Computed values

Task: estimate the ωB97M-V//ωB97X-D3(BJ) result for gaseous TaHCl2 (name: dichlorohydridotantalum).
Answer: change in the cation's energy on relaxing from the neutral's geometry -0.29 eV

Q: What does ωB97M-V//ωB97X-D3(BJ) give for gaseous SiCl4 (name: silicon tetrachloride)?
A: The change in the cation's energy on relaxing from the neutral's geometry is -0.56 eV.

Task: estimate the ωB97M-V//ωB97X-D3(BJ) result for gaseous InHI2 (name: hydridodiiodoindium).
Answer: change in the cation's energy on relaxing from the neutral's geometry -0.61 eV and change in the anion's energy on relaxing from the neutral's geometry -1.20 eV

Q: What does ωB97M-V//ωB97X-D3(BJ) give for gaseous SiH3O (name: siloxy radical)?
A: The change in the cation's energy on relaxing from the neutral's geometry (the cation is rearranged) is -5.37 eV and the change in the anion's energy on relaxing from the neutral's geometry is -0.49 eV.

Task: estimate the ωB97M-V//ωB97X-D3(BJ) result for gaseous Si(NMe2)3(OH) (name: tris(dimethylamino)(hydroxy)silane).
Answer: change in the cation's energy on relaxing from the neutral's geometry -0.66 eV

Task: estimate the ωB97M-V//ωB97X-D3(BJ) result for gaseous BrO2 (name: bromine dioxide) (remark: spin-contaminated).
Answer: change in the cation's energy on relaxing from the neutral's geometry -0.01 eV

Task: estimate the ωB97M-V//ωB97X-D3(BJ) result for gaseous PH2(NEt2) (name: (diethylamino)phosphine).
Answer: change in the cation's energy on relaxing from the neutral's geometry -0.82 eV

Task: estimate the ωB97M-V//ωB97X-D3(BJ) result for gaseous B(SH)3 (name: tris(sulfanyl)borane).
Answer: change in the cation's energy on relaxing from the neutral's geometry -0.17 eV

Q: What does ωB97M-V//ωB97X-D3(BJ) give for gaseous Ta(SH)3 (name: tris(sulfanyl)tantalum) (remark: a ground state's spin is unsure; the neutral has a lower form)?
A: The change in the cation's energy on relaxing from the neutral's geometry is -0.67 eV and the change in the anion's energy on relaxing from the neutral's geometry (the anion is rearranged) is -2.41 eV.

Q: What does ωB97M-V//ωB97X-D3(BJ) give for gaseous GeH3(OSiMe3) (name: (trimethylsiloxy)germane)?
A: The change in the cation's energy on relaxing from the neutral's geometry is -0.79 eV.

Task: estimate the ωB97M-V//ωB97X-D3(BJ) result for gaseous BiPh2 (name: diphenylbismuth).
Answer: change in the cation's energy on relaxing from the neutral's geometry -0.11 eV and change in the anion's energy on relaxing from the neutral's geometry -0.04 eV

Task: estimate the ωB97M-V//ωB97X-D3(BJ) result for gaseous Mo(O2CH)3 (name: tris(formato)molybdenum).
Answer: change in the cation's energy on relaxing from the neutral's geometry -0.77 eV and change in the anion's energy on relaxing from the neutral's geometry -0.74 eV

Task: estimate the ωB97M-V//ωB97X-D3(BJ) result for gaseous SiOCl(OH) (name: chloro(hydroxo)oxosilicon).
Answer: change in the cation's energy on relaxing from the neutral's geometry -0.59 eV and change in the anion's energy on relaxing from the neutral's geometry -1.04 eV

Q: What does ωB97M-V//ωB97X-D3(BJ) give for gaseous GeF(NH2)3 (name: triaminofluorogermane)?
A: The change in the cation's energy on relaxing from the neutral's geometry is -1.13 eV.

Q: What does ωB97M-V//ωB97X-D3(BJ) give for gaseous TiF4 (name: titanium tetrafluoride)?
A: The change in the cation's energy on relaxing from the neutral's geometry is -0.93 eV and the change in the anion's energy on relaxing from the neutral's geometry is -1.01 eV.

Q: What does ωB97M-V//ωB97X-D3(BJ) give for gaseous SiF3(NiPr2) (name: (diisopropylamino)trifluorosilane)?
A: The change in the cation's energy on relaxing from the neutral's geometry is -0.49 eV.

Q: What does ωB97M-V//ωB97X-D3(BJ) give for gaseous SiCl(OMe)3 (name: chlorotrimethoxysilane)?
A: The change in the cation's energy on relaxing from the neutral's geometry is -0.81 eV.

Q: What does ωB97M-V//ωB97X-D3(BJ) give for gaseous PdH(acac) (name: (acetylacetonato)hydridopalladium)?
A: The change in the cation's energy on relaxing from the neutral's geometry (the cation is rearranged) is -2.08 eV and the change in the anion's energy on relaxing from the neutral's geometry is -0.47 eV.

Q: What does ωB97M-V//ωB97X-D3(BJ) give for gaseous ReO(NH2) (name: amidooxorhenium)?
A: The change in the cation's energy on relaxing from the neutral's geometry is -0.05 eV.

Task: estimate the ωB97M-V//ωB97X-D3(BJ) result for gaseous IrO4 (name: iridium tetroxide).
Answer: change in the cation's energy on relaxing from the neutral's geometry -0.27 eV and change in the anion's energy on relaxing from the neutral's geometry -0.24 eV

Q: What does ωB97M-V//ωB97X-D3(BJ) give for gaseous AlO(OH) (name: hydroxooxoaluminium)?
A: The change in the cation's energy on relaxing from the neutral's geometry is -0.28 eV and the change in the anion's energy on relaxing from the neutral's geometry is -0.44 eV.

Task: estimate the ωB97M-V//ωB97X-D3(BJ) result for gaseous SiH2(NHtBu) (name: (tert-butylamido)dihydridosilicon).
Answer: change in the cation's energy on relaxing from the neutral's geometry -0.96 eV and change in the anion's energy on relaxing from the neutral's geometry -0.75 eV

Task: estimate the ωB97M-V//ωB97X-D3(BJ) result for gaseous AlH2 (name: aluminium dihydride).
Answer: change in the cation's energy on relaxing from the neutral's geometry -0.84 eV and change in the anion's energy on relaxing from the neutral's geometry -0.31 eV

Task: estimate the ωB97M-V//ωB97X-D3(BJ) result for gaseous SiH3(CH2SiMe3) (name: (trimethylsilylmethyl)silane).
Answer: change in the cation's energy on relaxing from the neutral's geometry -0.91 eV

Q: What does ωB97M-V//ωB97X-D3(BJ) give for gaseous TaCl3(NEtMe) (name: trichloro(ethylmethylamido)tantalum)?
A: The change in the cation's energy on relaxing from the neutral's geometry is -0.54 eV.

Task: estimate the ωB97M-V//ωB97X-D3(BJ) result for gaseous Ir(C5Me5) (name: (pentamethylcyclopentadienyl)iridium) (remark: a ground state's spin is unsure).
Answer: change in the cation's energy on relaxing from the neutral's geometry -0.23 eV and change in the anion's energy on relaxing from the neutral's geometry -0.15 eV

Q: What does ωB97M-V//ωB97X-D3(BJ) give for gaseous PtCl (name: platinum monochloride)?
A: The change in the cation's energy on relaxing from the neutral's geometry is -0.07 eV and the change in the anion's energy on relaxing from the neutral's geometry is 0.00 eV.

Q: What does ωB97M-V//ωB97X-D3(BJ) give for gaseous Ge(OH)(OtBu) (name: (tert-butoxo)(hydroxo)germanium)?
A: The change in the cation's energy on relaxing from the neutral's geometry is -0.36 eV.

Task: estimate the ωB97M-V//ωB97X-D3(BJ) result for gaseous ZnH(NHtBu) (name: (tert-butylamido)hydridozinc).
Answer: change in the cation's energy on relaxing from the neutral's geometry -0.19 eV

Task: estimate the ωB97M-V//ωB97X-D3(BJ) result for gaseous RuH2Cl (name: chlorodihydridoruthenium) (remark: a species has a lower, rearranged form; a ground state's spin is unsure).
Answer: change in the cation's energy on relaxing from the neutral's geometry (the cation is rearranged) -0.57 eV

Q: What does ωB97M-V//ωB97X-D3(BJ) give for gaseous ScCl2(NCO) (name: dichloro(isocyanato)scandium)?
A: The change in the cation's energy on relaxing from the neutral's geometry is -0.45 eV and the change in the anion's energy on relaxing from the neutral's geometry is -0.32 eV.

Task: estimate the ωB97M-V//ωB97X-D3(BJ) result for gaseous SiH2Cl (name: chlorosilyl radical).
Answer: change in the cation's energy on relaxing from the neutral's geometry -0.98 eV and change in the anion's energy on relaxing from the neutral's geometry -0.70 eV